Task: estimate the PBEsol ΔSCF on r²SCAN+rVV10 geometries result for an O atom (in a molecule with no bond to the surface; bonded to C; accepting an H bond from O) of intact adsorbed EtCOOH on amorphous SiO2 with 4.1 OH per nm² (coverage 0.69 per nm²) (remark: its lab check passed, but had no case like this; one small patch, and a learned potential made the glass; the surface is metastable, as it has a lower form).
Answer: O 1s XPS binding energy referred to the vacuum level of the surface before adsorption and calibrated to a single measured peak 537.71 eV and XPS chemical shift of O 1s from the substrate component -0.45 eV

Q: What does r²SCAN ΔSCF on r²SCAN+rVV10 geometries give for a surface O atom (bonded to H and Zn, and to W of the adsorbate; 0.8 Å above the adsorbate-free surface's top heavy atom) beside the adsorbed product of the step O-H* + WF6 → O-WF5* + HF on hydroxylated w-ZnO(0001) with a bridging OH coverage of 5.6 nm⁻² (surface coverage 0.92 nm⁻²) (remark: its lab check passed, but had no case like this; the slab has an unscreened polarization field; the slab's own field lowers the top's lines by roughly 0.2 eV against the substrate's; the product may have lower forms; less sure, as electrons probably drifted into a level that the hole pulls down)?
A: The O 1s XPS binding energy referred to the vacuum level of the surface before adsorption and calibrated to a single measured peak is 534.69 eV and the XPS chemical shift of O 1s from the substrate component is 1.41 eV.

Q: What does RPBE ΔSCF on r²SCAN+rVV10 geometries give for an O atom (bonded to H and C; donating an H bond to O) of intact adsorbed tBuCOOH on half-monolayer (2×1) phase of O in triply coordinated sites on Mo(110) (surface coverage 0.89 nm⁻²) (remark: its lab check passed, but had no case like this)?
A: The E$_B$(O 1s) (E$_F$ = 0, calibrated to one experimental line) is 533.13 eV.

Task: estimate the PBEsol ΔSCF on r²SCAN+rVV10 geometries result for a surface O atom (bonded to H and 2 Hf; 0.3 Å below the adsorbate-free surface's top heavy atom) beside intact adsorbed aniline on ($\bar{1}$11)-oriented monoclinic HfO$_2$ after surface hydroxylation (2.3 × 10¹⁴ terminal and 2.3 × 10¹⁴ bridging OH groups/cm²) (surface coverage 0.76 nm⁻²) (remark: its lab check passed, but had no case like this).
Answer: O 1s XPS binding energy referred to the vacuum level of the surface before adsorption and calibrated to a single measured peak 536.40 eV and XPS chemical shift of O 1s from the substrate component 1.05 eV

Task: estimate the r²SCAN ΔSCF on r²SCAN+rVV10 geometries result for a surface O atom (bonded to 3 Zr, and to Hf of the adsorbate; 0.9 Å below the adsorbate-free surface's top heavy atom) beside the adsorbed product of the step O-Hf(C5H5)(NMe2)2* + H2O → O-Hf(C5H5)(NMe2)(OH)* + HNMe2 (earlier: HfCp(NMe2)3 binds at O-H and loses NMe2 as HNMe2) on hydroxylated monoclinic ZrO$_2$($\bar{1}$11) surface (4.5 bridging OH/nm²) (surface coverage 0.75 nm⁻²) (remark: its lab check passed, but had no case like this; the product may have lower forms).
Answer: O 1s XPS binding energy referred to the vacuum level of the surface before adsorption and calibrated to a single measured peak 534.68 eV, XPS chemical shift of O 1s from the substrate component 0.02 eV, initial-state part of BE(O 1s) − BE(substrate O 1s) 0.00 eV and ΔBE_final(O 1s) vs. substrate peak 0.02 eV

Q: What does HSE06 ΔSCF on r²SCAN+rVV10 geometries give for an O atom (bonded to C, and to Ga of the surface; accepting an H bond from O) of intact adsorbed acetylacetone (enol) on bare (110) face of GaAs (surface coverage 0.74 nm⁻²) (remark: its lab check passed, but had no case like this; less sure, as electrons probably drifted into a level that the hole pulls down)?
A: The O 1s XPS binding energy referred to the vacuum level of the surface before adsorption and calibrated to a single measured peak is 537.47 eV.

Q: What does r²SCAN ΔSCF give for an O atom (bonded to 1 Ta at 1.85 Å and 1 Ti at 1.93 Å with an angle of 107°; 2.0 Å into the amorphous Ta2O5 from the electrode's outer plane) in a stack of TiN(001)–amorphous Ta$_2$O$_5$–TiN(001) junction (remark: atoms' shifts narrowly missed their lab check; one small model of the interface; the oxide's binding energies are probably too high)?
A: The E$_B$(O 1s) relative to E$_F$, calibrated to one measured peak is 530.03 eV.

Task: estimate the r²SCAN ΔSCF on r²SCAN+rVV10 geometries result for a surface O atom (bonded to H and Al, and to Mo of the adsorbate; 0.5 Å below the adsorbate-free surface's top heavy atom) beside intact adsorbed MoOCl4 on OH-terminated amorphous Al$_2$O$_3$ (7.2 OH nm⁻²) (surface coverage 0.90 nm⁻²) (remark: its lab check passed, but had no case like this; one small patch, and a learned potential made the glass; the surface is metastable, as it has a lower form).
Answer: O 1s XPS binding energy referred to the vacuum level of the surface before adsorption and calibrated to a single measured peak 536.95 eV, XPS chemical shift of O 1s from the substrate component 0.92 eV, initial-state part of BE(O 1s) − BE(substrate O 1s) 0.65 eV and ΔBE_final(O 1s) vs. substrate peak 0.27 eV